oxygen vacancy occupied by one hydrogen atom in low-density amorphous InGaZnO4 (ρ = 5.53 g/cm³)
functional: DD-PBE0
remark: a learned potential made the glass; not checked against measurements; some of its traps are shallow in r2SCAN, and may ionise in a larger cell
site-to-site standard deviation of the +1/-1 thermodynamic transition level: 0.29 eV
standard deviation of the (+1/-1) charge transition level over sites, after any downhill hop in each charge state: 0.26 eV